DFT results

When a (010) slab of HgCd3S3Se [Cm] (4.2 Å film) is calculated with HSEsol, the IP is 6.6 eV.
When a slab cut parallel to the (001) plane of Ir2Cr (about 8 Å thick ({0001} on the underlying hexagonal axes), with Pd for the outermost Ir) is calculated with DFT-PBEsol, the magnetization M is 0.3 Bohr magnetons per atom.
We ran DFT (LDA) on a Pb atom occupying a Tl lattice site in TlTe (thallium monotelluride) [C2/c] (1 in 16) (remark: doubtful: it includes the strain energy of another functional's geometry) and found that its substitution energy is -0.1 eV.
When the (001) surface of Zr2CuSi4 [Cmcm] (9.2 Å film) is calculated with DFT-r2SCAN, the specific surface energy is 1.9 J/m2.
We ran DFT-HSE06 on a (010) slab of In5P2As2Sb [Cm] (4.3 Å film) and found that its electron affinity (EA) is 3.3 eV.
When ordered MgS0.75Te0.25 [P-4m2] is calculated with DFT-PBEsol, the V/N is 25 Å³/atom.
We ran DFT-HSE06 on Bi5As3Se12 [Pm] and found that its density ρ is 6.143 g/cm3, its avg. NN distance rNN is 2.600 angstrom, its lattice parameter a is 11.40 angstrom, its b-axis length is 3.961 angstrom, its c lattice constant is 13.28 angstrom and its lattice parameter β (conventional cell) is 90.20 deg.
We ran DFT-PBEsol on a Br atom occupying a Cl lattice site in Tb2Ba3O5Cl2 [I4/mmm] (1 in 4) and found that its lattice parameter a is 4.407 angstrom, its c lattice constant is 24.93 angstrom, its mean dopant-site bond length (CN = 14) is 3.507 angstrom and its relative variation of the volume per atom is 1.230 %.
We ran vdW-DF-C09 on a (001) slab of NiPt2 [I41/amd] (5.7 Å film) and found that its electronic density of states near the Fermi level (within about 0.2 eV) is 1.631 states/eV per atom, its spin polarization near the Fermi level is -38.53 % and its largest on-site spin moment is 0.897 μB.
When Mo substituting for Cu (site 1 of 2) in Cu3SbSe4 [I-42m] (16.7% Mo) is calculated with BLYP, the electronic density of states near the Fermi level (within about 0.4 eV) is 0.314 states/eV per atom, the spin polarization near the Fermi level is 12.88 %, the total magnetic moment per cell is 0.748 μB and the largest on-site spin moment is 0.638 μB.
We ran DFT-HSE06 on Al2MgGeN4 [I-42m] and found that its calculated Eg (direct) is 4.712 eV.
We ran DFT (LDA) on a Si atom occupying a B lattice site (site 2 of 2) in AlB2P3 [P63mc] (1 in 16) and found that its calculated energy of the lowest unoccupied state relative to the highest occupied state is 0.000 eV.